According to r2SCAN, CuSc2S2Te2O14 (space group No. 2) (remark: doubtful: a reported test of magnetic order or of stability may not show what is said of it) has an electron band mass of 3.48 m_0. At the r²SCAN-L level, Ga2Al3InSe5S (space group No. 8) (remark: doubtful) shows an electron band mass of 0.43 m_0.